First-principles data

HSE06 hybrid DFT gives Au3In2 [#166] a near-Fermi-level density of states (DOS, window half-width ≈ 0.2 eV) of 0.292 states/eV per atom.
DFT (PBEsol) gives L12 PtNi3 [#221] (uniaxial [110] strain of +3%) a near-Fermi-level density of states (DOS, window half-width ≈ 0.2 eV) of 1.590 states/eV per atom, a mean magnitude of the group velocity on the Fermi surface of 2.579 10⁵ m/s, a spin polarization P close to the Fermi level of -66.62 %, a largest on-site spin moment of 0.767 μ_B, a strain energy Es of 7.992 meV atom⁻¹ and a uniaxial stress σ (positive in tension) of 7.157 GPa.
rMS-RPBEl gives MnRh2In [#123] (-2% isotropic strain within the (001) plane) a near-Fermi-level density of states (DOS, window half-width ≈ 0.2 eV) of 0.611 states/eV per atom, a mean magnitude of the group velocity on the Fermi surface of 2.896 10⁵ m/s, a spin polarization P close to the Fermi level of 66.92 % and a largest on-site spin moment of 3.848 μ_B.
r2SCAN meta-GGA gives VWZn [#156] a near-Fermi-level density of states (DOS, window half-width ≈ 0.2 eV) of 0.712 states/eV per atom and a mean magnitude of the group velocity on the Fermi surface of 3.068 10⁵ m/s.
DFT (PBEsol) predicts that Nb3Sb2 [#166] (at a pressure of 4 GPa) has a near-Fermi-level density of states (DOS, window half-width ≈ 0.2 eV) of 0.714 states/eV per atom.
GFN1-xTB (tight binding) predicts that SbB3P3As [Cm] (on the lattice of AlB3P3As) has a near-Fermi-level density of states (DOS, window half-width ≈ 0.2 eV) of 0.190 states/eV per atom.
WC gives Ca2Ni2Cu [#71] a near-Fermi-level density of states (DOS, window half-width ≈ 0.2 eV) of 0.494 states/eV per atom.
HSE12s predicts that TaCoNiAl [#216] (remark: doubtful: a missing or small moment may come from starting with too little spin, or none) has a near-Fermi-level density of states (DOS, window half-width ≈ 0.2 eV) of 0.791 states/eV per atom and a mean magnitude of the group velocity on the Fermi surface of 2.701 10⁵ m/s.